DFT results

RhIrW (P2₁/m) by DFT-PBEsol => bulk modulus 347 GPa